{"formula": "Au2PbP2", "sg": "Cmcm", "xc": "DFT (LDA)", "calculated bandgap energy [eV]": 0.0}
{"formula": "Nb2W3Mo2", "sg": "C2/m", "case": "(1 0 0) surface, 9.9 Å slab", "xc": "DFT (LDA)", "E_vac − E_F [eV]": 4.1}
{"formula": "Si2CN4", "sg": "Aea2", "case": "neutral nitrogen on the carbon site, simulation box of 28 atoms", "xc": "DFT-PBE", "total magnetic moment per cell [μ_B]": 1, "largest on-site spin moment [μ_B]": 0.155}
{"formula": "Ta2O5", "sg": "Pmmn", "case": "(0 1 0) surface, 19.5 Å slab", "xc": "HSE06@PBE", "calculated bandgap energy [eV]": 2.8, "measured": "bulk Ta2O5 (phase not stated): band gap = 3.9 eV"}
{"formula": "Mg2SiO4", "sg": "Fd-3m", "xc": "DFT-PBEsol", "mass density [g cm⁻³]": 3.547, "mean NN distance [Å]": 1.785, "a-axis lattice constant [Å]": 8.077, "mean bond length at the Si site for 4-fold coordination [Å]": 1.673, "measured": "density = 3.559 g/cm³ (ringwoodite (γ), single crystal), a = 8.076 Å (γ (spinel), 300 K, X-ray diffraction)"}
{"formula": "Ga6P3Sb2As", "sg": "C2", "xc": "DFT (r2SCAN)", "G_Hill [GPa]": 46.28, "polycrystalline Young's modulus (Hill) [GPa]": 114.0, "highest Γ-point phonon frequency of the simulation cell [cm^-1]": 343.9, "mixing energy relative to Ga2PSb and Ga2PAs in the P-4m2 structure [meV per atom]": 5.027, "ν_VRH": 0.232, "theoretical Vickers hardness (H_v, empirical model) [GPa]": 6.988}
{"formula": "BiInS3", "sg": "Cm", "xc": "r2SCAN+D3(BJ)", "hole conductivity effective mass (directional harmonic mean) [m_0]": 1.206}
{"formula": "TaVSb2O10", "sg": "Cm", "xc": "LDA+U", "remark": "doubtful: it includes the strain energy of another functional's geometry", "mixing energy relative to TaSbO5 and VSbO5 in the Pm structure [meV per atom]": -0.467}